DFT results

crystal  space group  case  method  remark  out-of-plane strain ε⊥ for the (11-20) orientation [%]
CoAuCu  P3m1  +1% biaxial strain in the (11-20) plane  r²SCAN  -  -0.889
ZnS  P3m1  -2% biaxial strain in the (11-20) plane  r²SCAN  -  1.690
trigonal MgTlBiCl6  P312  (11-20) plane strained biaxially by -2.4%  r²SCAN  -  2.541
rhombohedral SrNiAuCd  R3m  (11-20) plane strained biaxially by +1.5%  r²SCAN  -  -1.456
rhombohedral BiAlO3  R3c  (11-20) plane strained biaxially by +2.4%  r²SCAN  -  -0.965
rhombohedral Sc2S3  R-3c  (11-20) plane strained biaxially by -0.8%  r²SCAN  -  0.774
trigonal MgHgZnSe3  P3m1  (11-20) plane strained biaxially by -2%  HSE06  -  1.883
NiAs-type PtSn  -  (11-20) plane strained biaxially by -0.8%  r²SCAN  -  0.957
shandite-type Ni3In2Se2  -  (11-20) plane strained biaxially by -0.75%  r²SCAN  -  0.716
trigonal Ga2AlN2P  P3m1  (11-20) plane strained biaxially by +2%  r²SCAN  -  -1.125
trigonal CoNiCuAl3  P3m1  (11-20) plane strained biaxially by -0.8%  r²SCAN  -  0.494
2H-SiC  -  (11-20) plane strained biaxially by +1.6%  r²SCAN  -  -0.414
rhombohedral AgInSe2  R-3m  (11-20) plane strained biaxially by +0.75%  r²SCAN  -  -0.607
hexagonal Cd2MnS3  P6_3mc  (11-20) plane strained biaxially by +3%  HSE06  not the ground state  -2.964
rhombohedral Ca2Pd3Si  R-3m  (11-20) plane strained biaxially by -1%  r²SCAN  -  0.757
trigonal Ge2Sn4Se5Te  P3m1  (11-20) plane strained biaxially by -1.5%  r²SCAN  -  0.824
hexagonal FeB  P-6m2  (11-20) plane strained biaxially by +2.25%  r²SCAN  -  -1.549
hexagonal-diamond Ge  P63/mmc  +2.4% biaxial strain in the (11-20) plane  r²SCAN  -  -0.763
ZnGa4P4S  R3m  +1% biaxial strain in the (11-20) plane  r²SCAN  -  -0.513
Sn3Ge8Pb  P3m1  -1.5% biaxial strain in the (11-20) plane  r²SCAN  -  0.746
rhombohedral ordered Ga0.75Al0.25P0.25As0.75  R3m  (11-20) plane strained biaxially by +2.4%  HSE06  -  -1.134
trigonal Ga2Al4N5P  P3m1  (11-20) plane strained biaxially by +2.25%  r²SCAN  -  -1.298
hexagonal ZnTe  P6_422  (11-20) plane strained biaxially by +1.2%  HSE06  -  -0.877
GeBi2SeTe3  R3m  +1.2% biaxial strain in the (11-20) plane  r²SCAN+rVV10  -  -0.642
wurtzite GaP  P63mc  +1.5% biaxial strain in the (11-20) plane  r²SCAN  -  -0.696
rhombohedral LaPdCuZn  R3m  (11-20) plane strained biaxially by -2.4%  r²SCAN  -  2.257
NiAs-type TiSe  -  (11-20) plane strained biaxially by +1%  r²SCAN  -  -0.950
rhombohedral ordered Mg0.2Cd0.8S  R3m  (11-20) plane strained biaxially by -3.6%  HSE06  -  3.683
trigonal In2Al4P3Sb3  P3m1  (11-20) plane strained biaxially by -1%  r²SCAN  -  0.717
Y6WO12  R-3  -1.5% biaxial strain in the (11-20) plane  r²SCAN  -  1.379
trigonal HgTe  P3_221  (11-20) plane strained biaxially by +1%  HSE06  -  -0.152
Cs2PuCl6  P-3m1  +1.6% biaxial strain in the (11-20) plane  PBEsol  -  -0.901